Formula; Space group; Functional; Result
Cs8OCl3F3; R-3m; r²SCAN+rVV10; "energy above the convex hull 38 meV/atom; atomisation energy per atom 3.36 eV/atom; density ρ 3.99 g/cm3"
La3MgC4; C2/m; r²SCAN; "Im ε_inter at ħω = 3 eV 5.9; Im ε_inter at ħω = 5 eV 6.0"
potassium erbium copper selenide (KEr2CuSe4); Cmcm; r²SCAN; "Pugh ratio (K/G) 1.71; P-wave velocity VP 3.81 km/s; shear sound velocity 2.18 km/s; mean acoustic wave velocity 2.42 km/s; θD 247 K; minimum lattice thermal conductivity κ_min 0.53 W/m·K"
lithium manganese chloride (Li5MnCl8); Cmmm; HSE06; magnitude of the largest Mn magnetic moment within atomic spheres 3.76 μ_B